tetragonal PtPd2In [No. 123]
functional: optB88-vdW
Debye characteristic temperature from elastic data: 237.6 K

hexagonal TaCoIr [No. 194]
functional: DFT-HSE06
Debye characteristic temperature from elastic data: 407.7 K

trigonal Ba2CN2H2 [No. 164]
functional: AM05
Debye characteristic temperature from elastic data: 188.1 K

NbNi3 [R-3m]
functional: SevenNet-l3i5 (machine-learned potential)
Debye characteristic temperature from elastic data: 319.8 K

orthorhombic BaCa4Bi2O2 [No. 25]
functional: DFT-PBEsol
Debye characteristic temperature from elastic data: 234.4 K

monoclinic Fe2Al3Ga [No. 5], with the lattice vectors of Ru2Al3Ga
functional: DFT-r2SCAN
Debye characteristic temperature from elastic data: 504.7 K

orthorhombic Cd2CoHgTe4 [No. 25]
functional: MACE-MPA-0 (machine-learned potential)
Debye characteristic temperature from elastic data: 158.4 K

hexagonal TlYbS2 [No. 194]
functional: DFT-r2SCAN
Debye characteristic temperature from elastic data: 225.2 K

Na2MgCl2Br2 [Cmmm]
functional: vdW-DF2
Debye characteristic temperature from elastic data: 234.2 K

tetragonal MgAg2ZrSe4 [No. 82]
functional: DFT-PBEsol
Debye characteristic temperature from elastic data: 147.7 K

tetragonal MgCu2SiSe4 [No. 121]
functional: DFT-r2SCAN
Debye characteristic temperature from elastic data: 281.4 K

monoclinic In5AlP6 [No. 6]
functional: PET-MAD-S 1.6 (machine-learned potential)
Debye characteristic temperature from elastic data: 309.2 K

NiAs-type zirconium monotelluride
functional: PET-OMAD-S (machine-learned potential)
Debye characteristic temperature from elastic data: 328.7 K

orthorhombic HgZn3Se2Te2 [No. 25]
functional: DFT-PBEsol
Debye characteristic temperature from elastic data: 206.5 K

trigonal InPbIO6 [No. 149]
functional: DFT-r2SCAN
Debye characteristic temperature from elastic data: 319.2 K

orthorhombic Ta3Ru3AgAl [No. 25], with the lattice vectors of Mo3Ru3AgAl
functional: DFT-r2SCAN
Debye characteristic temperature from elastic data: 366.2 K